Ti3Ni3Pt2 (space group Pmmm) by r2SCAN => Ti 3d contribution to N(EF) in states per eV per Ti atom 0.81, Ni 3d contribution to N(EF) in states per eV per Ni atom 0.48, Pt 5d contribution to N(EF) in states per eV per Pt atom 0.20